1. MnInVF₆ in No. 5: r²SCAN+U theoretical minimum direct band gap 1.60 eV
2. Ba₂Gd(BO₃)₂Cl in No. 11: HSE06 theoretical minimum direct band gap 5.84 eV
3. Hf₃Ni₂CuZn₃ in No. 189: r2SCAN DOS at E_F 0.63 per eV per atom
4. RbAl2F7 in P2/m: r2SCAN volume per atom 14.0 Å³/atom
5. K₂MgNpSe₄ in No. 10: r²SCAN+rVV10 magnitude of the Np spin magnetic moment with spin-orbit coupling 2.89 Bohr magnetons
6. Y₃Pt₂ in No. 148: r2SCAN absorption cross section per particle volume (C_abs/V) for a small sphere immersed in water, 400 to 700 nm 24 μm²/μm³, absorption cross section per particle volume (C_abs/V) for a small sphere immersed in water, 700 to 1350 nm 5.6 μm²/μm³
7. NaPb₂GaBr₆ in No. 146: r²SCAN+rVV10 CBM effective mass 1.10 m0
8. CaCrF₆ in No. 148: r²SCAN+U m_h* (ab plane) 12 m0, c-axis hole effective mass 23 m0
9. K₂Ce(NO₃)₆ in No. 14: r²SCAN shifted to the HSE06 gap direct absorption edge (α = 1 μm⁻¹) 3.23 eV, theoretical absorption onset energy minus bandgap 0.02 eV, direct absorption edge (α = 10 μm⁻¹) 3.42 eV, 589 nm absorption coefficient due to k-conserving transitions 0.00 per μm, maximum theoretical PV efficiency for a 0.5-micrometer-thick absorber (direct absorption only) 2.6 %
10. Fr₂RbGaF₆ in No. 225: r2SCAN EFG tensor eigenvalue V_zz for Fr 0.00 ×10²¹ V/m², EFG tensor eigenvalue V_zz for Rb 0.00 ×10²¹ V/m², EFG tensor eigenvalue V_zz for Ga 0.00 ×10²¹ V/m², EFG tensor eigenvalue V_zz for F 7.99 ×10²¹ V/m², asymmetry parameter of the electric field gradient at F 0.00
11. Ba₂SrUO₆ in No. 148: r²SCAN+SOC SOC-induced valence-band spin splitting 0.00 meV, VB spin-splitting coefficient α 0.00 eV Å, spin-splitting energy ΔE (CB) 0.00 meV, spin-splitting strength α in the conduction band 0.00 eV Å
12. AcRuSiH in No. 129: r2SCAN ε″ (interband, 0.5 eV) 8.3, ε″ (interband, 0.75 eV) 20, ε″ (interband, 1 eV) 22, ε″ (interband, 1.25 eV) 20, ε″ (interband, 1.5 eV) 16, ε″ (interband, 2 eV) 11